Simulation summary

C2H2 adsorbed on the bare (111) facet of Cu, 1.14 intact molecules per nm² by rev-vdW-DF2 => length of the shortest adsorbate-to-surface C-Cu bond 2.03 Å